a freestanding anatase (I41/amd) TiO₂ (101) slab with 6 cation layers (2×1 cell, bare, 1 Ca on Ti sites and 1 O vacancy per 39 Å² cell, dopants in the middle layers) was studied in one-shot HSE06 on r²SCAN+rVV10 orbitals and geometries (remark: not checked against measurements), where its solution energy (taking up rock-salt CaO and giving off rutile TiO2) equals 1.259 eV per Ca.

an m-ZrO₂ (-111) slab in vacuum (P21/c, 6 cation layers) (adsorbate-free, 1 Ca substituted for Zr and 1 O removed per 44 Å² cell, Ca at the film center) was studied in one-shot HSE06 on r²SCAN+rVV10 orbitals and geometries (remark: not checked against measurements), where its solution energy (taking up rock-salt CaO and giving off monoclinic ZrO2) equals 1.336 eV per Ca.